formula  symmetry  method  remark  Debye mean of the sound speeds [km/s]  highest sound speed in any direction [km/s]  lowest sound speed in any direction [km/s]  acoustic impedance of a polycrystal [MRayl]  least lattice thermal conductivity at 300 K by Cahill's model [W/(m K)]
beta-KSiH3  Pnma  r²SCAN  -  2.75  4.58  1.94  6.2  0.76
β-lutetium disilicate  -  r²SCAN  -  3.69  7.39  2.60  39.8  1.13
trigonal Sb$_{6}$SeTe$_{2}$  P-3m1  r2SCAN+rVV10  metallic, and in good metals electrons carry most of the heat  1.71  3.46  1.24  16.6  0.32
hexagonal yttrium orthoscandate  P6$_{3}$cm  r²SCAN  -  4.57  7.87  3.73  34.5  1.24
NiGaAlO4  Imma  r2SCAN+U+rVV10  -  4.88  8.65  3.65  44.4  1.52
tetragonal bismuth orthoarsenate  I4$_{1}$/amd  r²SCAN  -  2.48  6.58  1.16  33.9  0.82
rhombohedral Ni$_{3}$O$_{7}$Zn  R-3  r2SCAN+U  -  2.96  8.04  1.71  31.7  1.21
monoclinic InS$_{4}$Sc$_{2}$  C2/m  r²SCAN  -  3.11  6.10  2.19  15.5  0.66